DFT results

ωB97M-V/SMD//B3LYP-D4 predicts that Si(OSiH3)(CH3)2–OSiH3 + F⁻(aq) (Si–O cleavage, low-k OSG cluster model) (3 extra explicit H2O, [etchant] = 1 M, direct route, no adduct) (remark: this method missed its lab check; a lower path may exist) has a maximum Gibbs energy rise from the reactants or any minimum to a later transition state at 25 °C of 113.6 kJ/mol, a log10 of the pseudo-first-order Eyring rate constant per bond in s⁻¹ at 25 °C and 1 mol/L etchant of -7.1 and a log10 of the dilute-limit bimolecular TST rate constant per bond in M⁻¹ s⁻¹ at 25 °C of -7.1.

DLPNO-CCSD(T)/CBS//B3LYP-D4 plus ωB97M-V/SMD solvation gives the cleavage of the Si–N bond by aqueous F⁻ in the Si(NH2)3-NHBH2 cluster model of SiBN (3 additional explicit H₂O, etchant at 1 mol L⁻¹, associative reaction path) (remark: this method missed its lab check; ωB97M-V's Si-N barriers are far below those from measured etch rates) a maximum Gibbs energy rise from the reactants or any minimum to a later transition state at 25 °C of 119.8 kJ/mol and a log10 of the pseudo-first-order Eyring rate constant per bond in s⁻¹ at 25 °C and 1 mol/L etchant of -8.2.